At the DFT (PBEsol) level, beta-SiZr (space group Cmcm, orthorhombic) shows a lowest zone-center optical phonon frequency (negative if imaginary) of 162.9 cm⁻¹. According to DFT (PBEsol), BaBeSiO4 (space group Cm) has a lowest zone-center optical phonon frequency (negative if imaginary) of 47.08 cm⁻¹, a mean high-frequency relative permittivity of 3.027 and an orientationally averaged refractive index in the long-wavelength limit of 1.740.